compound & space group & case & method & computed bandgap [eV] \\
\hline
CdPt$_3$O$_6$ & Cmmm, orthorhombic & - & HSE06 & 1.21 \\
La$_2$MgSnO$_6$ & R$\bar{3}$, rhombohedral & - & HSE06 & 5.98 \\
Al2SbAs & I-42d & - & HSE06 & 1.83 \\
KAlTe$_2$ & C2/c, monoclinic & - & HSE06 & 2.85 \\
Ti24Sb24O & R3 & no spin & r2SCAN & 0.00 \\
CaBiO2Cl & Cmcm & - & r2SCAN+rVV10 & 3.89 \\
Pb5O6 & R3c & - & HSE06 with spin-orbit coupling & 2.56 \\
Ba26YPO26 & Fm-3m & - & r2SCAN0 & 2.93 \\